First-principles data

CaF2-type CoSi2, (110) slab, d_slab = 3.8 Å by PET-OMat-S (machine-learned potential) -> surface energy 1.59 J/m²